First-principles data

- InSiHS (Pmn2_1): r²SCAN+rVV10, averaged at 300 K average effective mass of holes 0.37 m_0
- CaTl2O2 (R-3m): a calculation of effective masses (r²SCAN on HSE06's structure, without spin-orbit coupling) average effective mass of holes 0.94 m_0, electron density-of-states effective mass 1.86 m_0, electron effective mass in the lightest direction 0.45 m_0, electron effective mass in the heaviest direction 1.50 m_0, vertical energy gap from the conduction band edge to the next band up 0.48 eV, valence-band DOS effective mass 3.93 m_0
- HfLi2N2 (P-3m1): r²SCAN, averaged at 300 K average effective mass of holes 0.592 m_0
- NaSrSb (Pnma): a calculation of effective masses (r²SCAN on HSE06+D3's structure, without spin-orbit coupling) average effective mass of holes 0.56 m_0, electron density-of-states effective mass 0.92 m_0, electron effective mass in the lightest direction 0.27 m_0, electron effective mass in the heaviest direction 1.07 m_0, vertical energy gap from the conduction band edge to the next band up 0.59 eV, valence-band DOS effective mass 0.66 m_0
- Ta3Mg2LiO10 (Amm2): a calculation of effective masses (r²SCAN on HSE06's structure, without spin-orbit coupling) average effective mass of holes 2.23 m_0, electron density-of-states effective mass 4.93 m_0, electron effective mass in the lightest direction 0.49 m_0, vertical energy gap from the conduction band edge to the next band up 0.84 eV, valence-band DOS effective mass 4.18 m_0, smallest principal effective mass of holes 1.45 m_0
- CuLuPbSe3 (Cmcm): r²SCAN, averaged at 300 K average effective mass of holes 0.891 m_0
- Sn2Cs2O3 (Pnma): r²SCAN+rVV10, averaged at 300 K average effective mass of holes 3.52 m_0
- Zn2MgTeO6 (R3): r²SCAN, averaged at 300 K average effective mass of holes 5.592 m_0
- GaTeI (P3m1): r²SCAN+D4, averaged at 300 K average effective mass of holes 1.60 m_0
- GaInO3 (R-3): a calculation of effective masses (r²SCAN on HSE06's structure, without spin-orbit coupling) average effective mass of holes 2.66 m_0, electron density-of-states effective mass 0.22 m_0, electron effective mass in the lightest direction 0.22 m_0, electron effective mass in the heaviest direction 0.22 m_0, vertical energy gap from the conduction band edge to the next band up 3.99 eV, valence-band DOS effective mass 11.77 m_0
- HfLiRbSe3 (Cmcm): r²SCAN+rVV10, averaged at 300 K average effective mass of holes 0.44 m_0
- CrRuP4 (P2/m): r²SCAN, averaged at 300 K average effective mass of holes 1.33 m_0
- BiTlS2 (R3m): r²SCAN+rVV10, averaged at 300 K average effective mass of holes 0.31 m_0
- monoclinic Cu2SiS3 (Cc): a calculation of effective masses (r²SCAN on HSE06's structure, without spin-orbit coupling) average effective mass of holes 1.50 m_0, electron density-of-states effective mass 0.29 m_0, electron effective mass in the lightest direction 0.22 m_0, electron effective mass in the heaviest direction 0.38 m_0, vertical energy gap from the conduction band edge to the next band up 0.67 eV, valence-band DOS effective mass 2.75 m_0
- ScGeTe3 (R-3): r²SCAN+D4, averaged at 300 K average effective mass of holes 0.44 m_0
- Hg2P3Cl (C2/c): a calculation of effective masses (r²SCAN on HSE06's structure, without spin-orbit coupling) average effective mass of holes 0.60 m_0, electron density-of-states effective mass 0.56 m_0, electron effective mass in the lightest direction 0.29 m_0, electron effective mass in the heaviest direction 0.44 m_0, vertical energy gap from the conduction band edge to the next band up 1.01 eV, valence-band DOS effective mass 0.91 m_0
- Bi2SiO5 (Cmcm): r²SCAN, averaged at 300 K average effective mass of holes 1.45 m_0
- SnAlAsO6 (P312): a calculation of effective masses (r²SCAN on HSE06's structure, without spin-orbit coupling) average effective mass of holes 3.44 m_0, electron density-of-states effective mass 0.28 m_0, electron effective mass in the lightest direction 0.27 m_0, electron effective mass in the heaviest direction 0.29 m_0, valence-band DOS effective mass 14.95 m_0, smallest principal effective mass of holes 1.38 m_0
- Cd4CsAs2I3 (C2): r²SCAN+rVV10, averaged at 300 K average effective mass of holes 0.94 m_0
- Cr2NiSe2S2 (C2/m): r²SCAN, averaged at 300 K average effective mass of holes 0.70 m_0
- In3AsTe2Br2 (P3m1): r²SCAN+rVV10, averaged at 300 K average effective mass of holes 0.94 m_0
- BiSmO2S (P3m1): r²SCAN, averaged at 300 K average effective mass of holes 0.82 m_0
- SrMn2Bi2 (P-3m1): r²SCAN, averaged at 300 K average effective mass of holes 0.40 m_0
- ordered BiI0.5Br0.5 (C2/m): r²SCAN+rVV10, averaged at 300 K average effective mass of holes 0.43 m_0
- GaInZn3S5 (R3m): r²SCAN+rVV10, averaged at 300 K average effective mass of holes 0.92 m_0
- powellite (MoCaO4): r²SCAN, averaged at 300 K average effective mass of holes 3.10 m_0
- WYSrNaO6 (F-43m): r²SCAN, averaged at 300 K average effective mass of holes 2.34 m_0
- ZrThSe6 (Pm): a calculation of effective masses (r²SCAN on HSE06+D3's structure, without spin-orbit coupling) average effective mass of holes 0.93 m_0, smallest principal effective mass of holes 0.40 m_0, hole effective mass in the heaviest direction 16.33 m_0, valence-band DOS effective mass 2.94 m_0, VB1–VB2 splitting at the VBM 0.42 eV, smallest energy separation to the next band among states near the valence band maximum 0.14 eV
- In4Cd5Ag2Se12 (P2_1): r²SCAN+rVV10, averaged at 300 K average effective mass of holes 1.66 m_0
- GaSeBr (P3m1): r²SCAN+rVV10, averaged at 300 K average effective mass of holes 2.22 m_0
- zinc blende MnS: r²SCAN+rVV10, averaged at 300 K average effective mass of holes 3.77 m_0
- half-Heusler CoHfSb: r²SCAN, averaged at 300 K average effective mass of holes 1.21 m_0